Calculated properties

Q: What does r²SCAN ΔSCF on r²SCAN+rVV10 geometries give for a C atom (in C6H14O2Ti; bonded to H, O and 2 C; C-O 1.42 Å, C-C 1.52 Å) of the adsorbed product of the step O-H* + O-Ti(OiPr)3* → (O)2Ti(OiPr)2* + iPrOH (earlier: Ti(OiPr)4 binds at O-H and loses OiPr as iPrOH) on hydroxylated (1̄11) face of monoclinic-phase HfO₂ bearing 2.3 terminal and 2.3 bridging OH groups per square nanometer (coverage 0.76 per nm²) (remark: not checked against measurements; the product may have lower forms)?
A: The core-level C 1s binding-energy shift (relative to C bonded to H, O and 2 C in gaseous Ti(OiPr)4) is -0.10 eV, the initial-state part of the C 1s shift (relative to C bonded to H, O and 2 C in gaseous Ti(OiPr)4) is 0.71 eV and the final-state (screening) part of the C 1s shift (relative to C bonded to H, O and 2 C in gaseous Ti(OiPr)4) is -0.81 eV.

Q: What does HSE06 ΔSCF on r²SCAN+rVV10 geometries give for a C atom (in a molecule with no bond to the surface; bonded to 3 H and Si; one of 3 alike) of intact adsorbed SiMe3(OH) on α-cristobalite SiO2(101) with 4.9 single silanols per nm² (coverage 0.61 per nm²) (remark: not checked against measurements)?
A: The core-level C 1s binding-energy shift (relative to C bonded to 3 H and Si in gaseous SiMe3(OH)) is 0.10 eV.

Task: estimate the RPBE ΔSCF on r²SCAN+rVV10 geometries result for a C atom (bonded to 3 H and C) of intact adsorbed HNEtMe on Ru(0001), with a quarter layer of O in hcp hollows (2×2) (coverage 0.99 per nm²) (remark: not checked against measurements; the hole is probably overscreened in this small cell).
Answer: core-level C 1s binding-energy shift (relative to C bonded to 3 H and C in gaseous HNEtMe, after adding the adsorbate-free surface's work function) -0.15 eV

Q: What does PBEsol ΔSCF on r²SCAN+rVV10 geometries give for a C atom (in a molecule with no bond to the surface; bonded to H, N and C; one of 2 alike) of intact adsorbed pyrrole on bare Cu(111) (coverage 1.14 per nm²) (remark: not checked against measurements; a charge-transfer final state, so the main line may lie higher)?
A: The core-level C 1s binding-energy shift (relative to C bonded to H, N and C in gaseous pyrrole, after adding the adsorbate-free surface's work function) is -0.60 eV.

Q: What does PBEsol ΔSCF on r²SCAN+rVV10 geometries give for a C atom (bonded to 3 H and C; one of 3 alike) of intact adsorbed GaEt3 on pristine AlN(101̄0) (coverage 1.08 per nm²) (remark: not checked against measurements; at best metastable, as a reacted form is lower)?
A: The ΔBE(C 1s) vs. C bonded to 3 H and C in GaEt3(g) is -0.24 eV.

Q: What does PBEsol ΔSCF on r²SCAN+rVV10 geometries give for a C atom (bonded to 3 H and Pt) of intact adsorbed Pt(MeCp)Me3 on bare Mo(110) slab (coverage 0.89 per nm²) (remark: not checked against measurements; partly dissociated, with a bond stretched by over 18%)?
A: The C 1s binding energy plus the adsorbate-free surface's work function, minus the 1s binding energy of C bonded to 3 H and Pt in gas-phase Pt(MeCp)Me3 is -1.00 eV.

Q: What does all-electron r²SCAN ΔSCF on r²SCAN+rVV10 geometries give for a C atom (bonded to 3 H and C) of gaseous ethanethiol (EtSH) (isolated molecule)?
A: The ΔE_B(C 1s) relative to C bound to 4 H in CH₄(g) is 0.06 eV.

Task: estimate the r²SCAN ΔSCF on r²SCAN+rVV10 geometries result for a C atom (bonded to 3 H and N; one of 8 alike) of intact adsorbed Hf(NMe2)4 on adsorbate-free (111) surface of CoSi₂ with Si/Co/Si as its top three atomic layers (coverage 0.91 per nm²) (remark: not checked against measurements).
Answer: core-level C 1s binding-energy shift (relative to C bonded to 3 H and N in gaseous Hf(NMe2)4, a mean over 8 such atoms, after adding the adsorbate-free surface's work function) -0.21 eV, initial-state part of the C 1s shift (relative to C bonded to 3 H and N in gaseous Hf(NMe2)4, a mean over 8 such atoms, after adding the adsorbate-free surface's work function) 1.90 eV and final-state (screening) part of the C 1s shift (relative to C bonded to 3 H and N in gaseous Hf(NMe2)4, a mean over 8 such atoms, after adding the adsorbate-free surface's work function) -2.11 eV

Task: estimate the RPBE ΔSCF on r²SCAN+rVV10 geometries result for a C atom (bonded to H, 2 C and Pt) of intact adsorbed Pt(MeCp)Me3 on clean c-TaN(100) with a distorted structure (coverage 0.65 per nm²) (remark: not checked against measurements; the thin slab distorts; the surface is metastable, as it has a lower form; partly dissociated, with a bond stretched by over 18%; the slab is probably too thin, so it may be 0.4 eV off).
Answer: core-level C 1s binding-energy shift (relative to C bonded to H, 2 C and Pt in gaseous Pt(MeCp)Me3, 1.42, 1.43 and 2.33 Å from its heavy neighbours, after adding the adsorbate-free surface's work function) -1.90 eV

Q: What does RPBE ΔSCF on r²SCAN+rVV10 geometries give for a C atom (bonded to O and Co, and to Ti of the surface; one of 2 alike) of intact adsorbed CoCp(CO)2 on pristine TiN(100) (coverage 0.86 per nm²) (remark: not checked against measurements; partly dissociated, with a bond stretched by over 18%)?
A: The vacuum-referenced C 1s binding-energy shift ΔE_b (adsorbate-free work function φ added) from C attached to O and Co in gaseous (η⁵-C₅H₅)Co(CO)₂ is -4.08 eV.

Task: estimate the r²SCAN ΔSCF on r²SCAN+rVV10 geometries result for a C atom (bonded to 3 H and C) of intact adsorbed EtNH2 on amorphous Al₂O₃ with a surface OH density of 7.2 nm⁻² (coverage 0.90 per nm²) (remark: not checked against measurements; one small patch, and a learned potential made the glass; the surface is metastable, as it has a lower form).
Answer: core-level C 1s binding-energy shift (relative to C bonded to 3 H and C in gaseous EtNH2) 0.45 eV, initial-state part of the C 1s shift (relative to C bonded to 3 H and C in gaseous EtNH2) 1.22 eV and final-state (screening) part of the C 1s shift (relative to C bonded to 3 H and C in gaseous EtNH2) -0.77 eV

Q: What does HSE06 ΔSCF on r²SCAN geometries give for the Mg_Si-Cᵢ complex in 4H-carborundum (4H polytype, charge -2, on the Si site with 4 C at 1.88 to 1.89 Å and the C site with 4 Si at 1.88 to 1.90 Å, atom: C with 1 C at 1.34 Å, 2 Si at 1.77 to 1.85 Å and 1 Mg at 2.17 Å, part of the defect) (remark: such values missed their lab check)?
A: The C 1s BE shift referenced to the mean over C sites in the pristine host is -1.28 eV.